Simulation summary

Task: estimate the BEEF-vdW result for La$_{4}$PoTe$_{3}$ (Pm-3m).
Answer: E$_{f}$ -1.5 eV per atom

Task: estimate the r2SCAN-L result for TiMo3W2PtAl (Pm).
Answer: E$_{f}$ -0.2 eV per atom

Task: estimate the LDA result for AgBa (Pnma) (remark: doubtful: it includes the strain energy of another functional's geometry).
Answer: E$_{f}$ -0.2 eV per atom

Task: estimate the MS2 result for Ti$_{3}$Te (Pm-3n) (remark: doubtful: it includes the strain energy of another functional's geometry).
Answer: E$_{f}$ -0.4 eV per atom

Q: What does RPA@r2SCAN give for Li$_{8}$O$_{2}$BrCl$_{3}$ (Amm2)?
A: The E$_{f}$ is -2.0 eV per atom.

Q: What does SG4 give for SnAu$_{2}$Ag (Cmc2$_{1}$) (remark: doubtful: it includes the strain energy of another functional's geometry)?
A: The E$_{f}$ is 0.0 eV per atom.

Q: What does HSE06 give for CaP$_{4}$ (P2$_{1}$/c)?
A: The E$_{f}$ is -0.6 eV per atom.

Q: What does PBEsol give for Ti6Ta2Mo (P-3)?
A: The E$_{f}$ is 0.0 eV per atom.

Q: What does r2SCAN give for In$_{3}$BN$_{4}$ (P6$_{3}$mc)?
A: The E$_{f}$ is -0.2 eV per atom.

Q: What does HSE06 give for YAgS2 (P-421m)?
A: The E$_{f}$ is -1.5 eV per atom.

Task: estimate the MS-B86bl result for PtSn$_{2}$S$_{5}$Se (Cm) (remark: doubtful: it includes the strain energy of another functional's geometry).
Answer: E$_{f}$ -0.3 eV per atom

Task: estimate the r2SCAN result for Ti$_{2}$Ge (I4/mcm).
Answer: E$_{f}$ -0.6 eV per atom